Computed values

compound	functional	shortest Ta-N distance (adsorbate Ta, surface N) [Å]	nearest-neighbour distance from adsorbate Ta to surface Ta [Å]	shortest F-Ta distance (adsorbate F, surface Ta) [Å]	shortest N-Ta distance (adsorbate N, surface Ta) [Å]	longest intra-adsorbate Ta-F bond length [Å]	intramolecular Ta–N bond length of the adsorbed species [Å]
Ta(NH$_{2}$)F$_{3}$(ads) on nitrogen-terminated ε-TaN(10-11)	rev-vdW-DF2	2.13	2.76	2.10	2.19	2.14	2.15